Compound & Symmetry & Case & measured & Method & Remark & Calculated band gap [eV] \\
\hline
TiPtSi & F-43m & - & - & DFT-PBEsol & - & 0.90 \\
ScBN2 & Pmm2 & - & - & rev-vdW-DF2 & - & 0.31 \\
Sc₆InN₇ & #166 & - & - & RPBE & - & 0.34 \\
orthorhombic YBa₂Cu₃O₇ & - & (001) biaxial strain, ε = +1% & - & DFT-r2SCAN & - & 0.00 \\
Mg₂CdHg₃O₆ & #146 & (0001) biaxial strain, ε = +1% & - & HSE06+D3(BJ) & - & 0.70 \\
WVO₄ & #65 & (001) biaxial strain, ε = +2% & - & PBEsol+SOC & - & 0.00 \\
ordered GaSe₀.₇₅S₀.₂₅ & #156 & - & - & r²SCAN+D3(BJ) & - & 1.46 \\
InSb & #59 & -0.75% [100] uniaxial strain & unstrained InSb (cubic, F-43m): band gap 0.18 eV (300 K) & DFT-PBE & - & 0.00 \\
Ca₂H₃PO₆ & #189 & - & - & PBE0@PBE & - & 4.19 \\
PbSiPSb & #160 & fixed PbSiAsSb cell & - & rev-vdW-DF2 & - & 0.62 \\
Ti₂ZrS₃Se₃ & #156 & - & - & DFT (LDA) & - & 0.00 \\
Pb₃SnTi₂O₉ & #99 & - & - & DFT-PBE & - & 1.15 \\
InSbSTe₂ & - & nanosheet & - & HSE06@PBE & - & 0.98 \\
ordered In₀.₇₅Ga₀.₂₅Te₀.₅Se₀.₅ & #8 & - & - & PBE0 & doubtful: the step to a band edge, which was taken from another method's bands, may not hold here & 1.39 \\
Ga2AlAs3 & P3m1 & on the lattice of In2AlAs3 & - & HSE03 & - & 0.45 \\
Ti₂NbCo₂Al₃ & #25 & -1.2% [100] uniaxial strain & - & DFT-PBE & - & 0.00 \\
CoAsP & P21 & -1.2% biaxial strain in the (001) plane & - & DFT-PBEsol & - & 0.43 \\
ordered Mg₂Cd₀.₅Zn₀.₅As₂ & #6 & (100) biaxial strain, ε = -1.5% & - & HSE06@PBE & - & 0.92 \\
Pb₂PTaO₆ & #38 & - & - & DFT-PBEsol & - & 0.47 \\
MgGeSi₂O₆ & #146 & - & - & B3LYP & - & 5.13 \\
Ga₅ScN₆ & #146 & - & - & DFT (LDA) & - & 2.33 \\
C & #227 & - & band gap 5.4 eV (diamond, 298 K) & GW (G0W0 from PBE) & - & 5.48 \\
HgZnNCl & #156 & - & - & r²SCAN+D3(BJ) & - & 0.00 \\
GeSi₅ & #156 & - & - & DFT-PBE & - & 0.55 \\